Simulation summary

| formula | space group | functional | largest screened d-shell local moment in the paramagnetic phase [μB] | maximum instantaneous local moment of a d shell [μB] | quasiparticle mass enhancement |
|---|---|---|---|---|---|
| VSiC2 | No. 31 | PBEsol+DMFT | 0.269 | 1.700 | 1.236 |
| GaCr3 | No. 225 | PBEsol+DMFT | 0.950 | 2.293 | 1.960 |